## GaAs with 40% GaP, doped with 10^16.87 cm⁻³ Be, grown at 720 °C with anion share 0.5
Our DFT code (r2SCAN) results
remark: an upper limit
log10 of the compensating charge concentration in cm⁻³: 12

## Ta-doped WSe2 (10^20.6 cm⁻³) grown at 600 °C with an anion share of 0.3
VASP (PBEsol) results
remark: an upper limit
log10 of the compensating charge concentration in cm⁻³: 12

## Al-doped 4H-SiC (10^17.4 cm⁻³) grown at 1525 °C with an anion share of 1
Our DFT code (r2SCAN) results
remark: an upper limit
log10 of the compensating charge concentration in cm⁻³: 12

## GaSb:Zn (12% AlSb, [Zn] = 10^19.8 cm⁻³, growth temperature 550 °C, anion share 0)
Our DFT code (r2SCAN) results
remark: an upper limit
log10 of the compensating charge concentration in cm⁻³: 12

## MoSe2, doped with 10^19.4 cm⁻³ Nb, grown at 1100 °C with anion share 0.7
VASP (PBEsol) results
remark: an upper limit
log10 of the compensating charge concentration in cm⁻³: 12

## WS2, doped with 10^20.3 cm⁻³ Ta, grown at 1100 °C with anion share 0.87
Our DFT code (r2SCAN) results
remark: an upper limit
log10 of the compensating charge concentration in cm⁻³: 12

## Nb-doped MoS2 (10^20.55 cm⁻³) grown at 1100 °C with an anion share of 0.8
Our DFT code (r2SCAN) results
remark: an upper limit
log10 of the compensating charge concentration in cm⁻³: 12

## Na-doped SnS (10^18.4 cm⁻³) grown at 300 °C with an anion share of 1
Our DFT code (r2SCAN) results
remark: an upper limit
log10 of the compensating charge concentration in cm⁻³: 12

## Be-doped GaAs (10^15.5 cm⁻³) grown at 600 °C with an anion share of 0.5
VASP (PBEsol) results
remark: an upper limit
log10 of the compensating charge concentration in cm⁻³: 12

## aluminum-doped GeO2 with a dopant concentration of 10^15.2 cm⁻³, annealed at 750 °C after growth at 800 °C, an anion share of 1 and a hydrogen partial pressure of 10^−1 bar
VASP (PBEsol) results
remark: hydrogen from H2 or its compound with the anion, whichever gives it the lower chemical potential; an upper limit
log10 of the compensating charge concentration in cm⁻³: 12

## Na-doped SnSe (10^18 cm⁻³) grown at 340 °C with an anion share of 1
VASP (PBEsol with hybrid band edges) results
remark: an upper limit
log10 of the compensating charge concentration in cm⁻³: 12

## boron-doped diamond (C) with [B] = 10^20.27 cm⁻³ grown at 1600 °C
HSE06 (33% exact exchange in cubic BN) defect energies in mass action results
remark: an upper limit
log10 of the compensating charge concentration in cm⁻³: 12

## 10^19.62 cm⁻³ Ga-doped Ge–43 at.% Si grown at a temperature of 500 °C
HSE (25% exact exchange in Si, 33% in Ge) defect energies with mass action results
remark: an upper limit
log10 of the compensating charge concentration in cm⁻³: 12

## Ga-doped Ge (10^20 cm⁻³) grown at 900 °C
Our DFT code (r2SCAN) results
remark: an upper limit
log10 of the compensating charge concentration in cm⁻³: 12

## Ag-doped ZnTe (10^16.9 cm⁻³) grown at 520 °C with an anion share of 1
Our DFT code (r2SCAN) results
remark: an upper limit
log10 of the compensating charge concentration in cm⁻³: 12

## solid solution of 30 mol% WS2 in MoS2, Ta-doped at a level of 10^20.7 cm⁻³, grown under hydrogen (10^−4 bar, 800 °C, anion share 1) and thermally annealed at 675 °C
HSE06 defect energies with mass action results
remark: hydrogen from H2 or its compound with the anion, whichever gives it the lower chemical potential; an upper limit
log10 of the compensating charge concentration in cm⁻³: 12

## B-doped Ge (10^20.55 cm⁻³) grown at 900 °C
VASP (PBEsol) results
remark: an upper limit
log10 of the compensating charge concentration in cm⁻³: 12

## Ga-doped Si (10^17.2 cm⁻³) grown at 850 °C
HSE (25% exact exchange in Si, 33% in Ge) defect energies with mass action results
remark: an upper limit
log10 of the compensating charge concentration in cm⁻³: 12

## SnS, doped with 10^18.52 cm⁻³ Na and 10^18.4 cm⁻³ Pb, grown at 300 °C with anion share 1
Our DFT code (r2SCAN) results
remark: an upper limit
log10 of the compensating charge concentration in cm⁻³: 12

## Be-doped GaSb (10^19.62 cm⁻³) grown at 400 °C with an anion share of 0.45
HSE (33% exact exchange) defect energies in mass action results
remark: an upper limit
log10 of the compensating charge concentration in cm⁻³: 12

## K-doped Cu2O (10^18 cm⁻³) grown at 900 °C with an anion share of 0.4
Our DFT code (r2SCAN) results
log10 of the compensating charge concentration in cm⁻³: 16.23

## GaAs:Be (10% GaP, [Be] = 10^15.4 cm⁻³, growth temperature 800 °C, anion share 0.55)
HSE (33% exact exchange) defect energies in mass action results
remark: an upper limit
log10 of the compensating charge concentration in cm⁻³: 12

## Na-doped SnO (10^17.4 cm⁻³) grown at 610 °C with an anion share of 1
Our DFT code (r2SCAN) results
remark: an upper limit
log10 of the compensating charge concentration in cm⁻³: 12

## ZnTe:As (10% CdTe, [As] = 10^17.5 cm⁻³, growth temperature 500 °C, anion share 0.5)
VASP (PBEsol) results
remark: an upper limit
log10 of the compensating charge concentration in cm⁻³: 12

## 10^20.1 cm⁻³ Ga-doped Ge–10 at.% Si grown at a temperature of 650 °C
VASP (PBEsol) results
remark: an upper limit
log10 of the compensating charge concentration in cm⁻³: 12

## WS2, doped with 10^18.4 cm⁻³ Sb, grown at 650 °C with anion share 0.3
VASP (PBEsol with hybrid band edges) results
remark: an upper limit
log10 of the compensating charge concentration in cm⁻³: 12

## CuAlO2:Mg (N_Mg = 10^17.5 cm⁻³, T_growth = 900 °C, anion share = 1, Cu share = 1)
VASP (PBEsol with hybrid band edges) results
log10 of the compensating charge concentration in cm⁻³: 17.31
supersaturation in energy terms: -0.671 eV

## 10^19.5 cm⁻³ Ga-doped Ge–50 at.% Si grown at a temperature of 850 °C
VASP (PBEsol) results
remark: an upper limit
log10 of the compensating charge concentration in cm⁻³: 12

## Nb-doped MoTe2 (10^20.46 cm⁻³) grown at 800 °C with an anion share of 0.6
Our DFT code (r2SCAN) results
remark: an upper limit
log10 of the compensating charge concentration in cm⁻³: 12

## Zn-doped GaAs (10^18 cm⁻³) grown at 650 °C with an anion share of 0.5
HSE (33% exact exchange) defect energies in mass action results
remark: an upper limit
log10 of the compensating charge concentration in cm⁻³: 12

## CuGaSe2 doped with lithium (10^16 atoms/cm³) and silver (10^20.7 atoms/cm³), grown in 10^−2 bar of hydrogen at 930 °C (anion share 1, copper share 0.8) and subsequently heat-treated at 400 °C
HSE (33% exact exchange) defect energies with mass action results
log10 of the compensating charge concentration in cm⁻³: 17.7
supersaturation in energy terms: -0.147 eV

## Cu-doped ZnTe (10^17.5 cm⁻³) grown at 320 °C with an anion share of 0.3
VASP (PBEsol) results
remark: an upper limit
log10 of the compensating charge concentration in cm⁻³: 12